With r2SCAN meta-GGA, we obtain for PbGe₂O₆ (P3̄1m, trigonal) a formation energy from the elements of -1.54 eV/atom. Calculations on Mg2VWO6 (P1) with r2SCAN+U yield a formation energy from the elements of -2.59 eV/atom. With r2SCAN+rVV10, we obtain for Zr₂Hf₃BSb₃ (P6₃/mcm, hexagonal) a formation energy from the elements of -0.80 eV/atom. With r2SCAN meta-GGA, we obtain for BaHf2O5 (Cmmm) a formation energy from the elements of -3.61 eV/atom. With r2SCAN+rVV10, we obtain for PtCs₂Se₄ (C2/m, monoclinic) a formation energy from the elements of -0.86 eV/atom. With DFT (PBEsol), we obtain for BiF₃ (bismuth trifluoride) (Ama2, orthorhombic) a formation energy from the elements of -2.40 eV/atom. Measurements on BiF3 (phase not stated) find a formation enthalpy of -900 kJ/mol (298 K). Calculations on Co5H (I4/m) with DFT (PBE) yield a formation energy from the elements of 0.04 eV/atom. Calculations on LuTlSCl₂ (Pnma, orthorhombic) with r2SCAN+rVV10 yield a formation energy from the elements of -2.00 eV/atom.